Calculated properties

Compound & Space group & System & Functional & Frequency below which heat is carried in 100 nm grains (50%) [cm-1] & Frequency below which heat is carried in 100 nm grains (90%) [cm-1] \\
\hline
Fe2TiSi & Fm-3m & at 300 K & r2SCAN & 222 & 315 \\
hexagonal manganese monotelluride & - & at a temperature of 300 K & r2SCAN+rVV10 & 71 & 127 \\
SnSi2As4 & P-42m, #111 & at a temperature of 300 K & r2SCAN & 64 & 157 \\
NaYMgWO6 & P21 & at 600 K & r2SCAN & 66 & 212 \\
Cu3O2F2 & P21/c, #14 & at a temperature of 300 K & r2SCAN & 61 & 183 \\
gadolinium orthovanadate (GdVO4) & I41/a, #88 & at a temperature of 600 K & r2SCAN & 80 & 355 \\
ZnBeTe2 & Cm, #8 & at a temperature of 300 K & r2SCAN+rVV10 & 64 & 115 \\
Ba2Gd(BO3)2Cl & P21/m, #11 & at a temperature of 300 K & r2SCAN & 46 & 252 \\
ScVCo2Sb2 & Pmn21, #31 & at a temperature of 300 K & r2SCAN & 86 & 176 \\
Na2ZnGe2Se6 & I4/mcm, #140 & at a temperature of 300 K & r2SCAN+rVV10 & 37 & 117 \\
Ge2P2S6 & Pc & at 300 K & r2SCAN+rVV10 & 34 & 89 \\
LaBN2 & P-1, #2 & at a temperature of 300 K & r2SCAN & 73 & 238 \\
GaGeSb & P-3m1, #164 & at a temperature of 600 K & r2SCAN+rVV10 & 63 & 120 \\
BaLaCuS3 & Pnma, #62 & at a temperature of 300 K & r2SCAN & 49 & 110 \\
PdPtS2 & Pmna, #53 & at a temperature of 300 K & r2SCAN & 76 & 160 \\
MnAlO3 & P-1, #2 & at a temperature of 300 K & r2SCAN+U & 146 & 385 \\
CsHgAsS3 & P21/c & at 300 K & r2SCAN+rVV10 & 21 & 58 \\
AuAsO4 & C2/c & at 600 K & r2SCAN & 57 & 209 \\
CaMg5P4 & P-3m1, #164 & at a temperature of 300 K & r2SCAN & 107 & 267 \\
strontium tellurite (SrTeO3) & P21/c, #14 & at a temperature of 300 K & r2SCAN & 48 & 140 \\
SrCa2WN4 & Pmn21, #31 & at a temperature of 600 K & r2SCAN & 61 & 178 \\
CdGa4As4S & R3m & at 300 K & r2SCAN & 81 & 151 \\
AsP & R-3m, #166 & at a temperature of 600 K & r2SCAN+rVV10 & 98 & 148 \\
ferric antimonate (FeSbO4) & Cmmm, #65 & at a temperature of 600 K & r2SCAN+U & 134 & 329 \\